Simulation summary

vdW-DF-C09 gives a nanosheet of monoclinic MoSe₄W (C2/m) (1 ML) a hole effective mass (harmonic mean over directions) of 0.559 m_e.
PBE+D3(BJ) gives the neutral Se vacancy (VSe) (site 2 of 2) in trigonal Ga₃InS₂Se₂ (P3m1) (calculated in a cell of 32 atoms) an average outward breathing displacement of the defect's nearest neighbours of -0.208 Å and a largest atomic shift in the host crystal of 0.216 Å.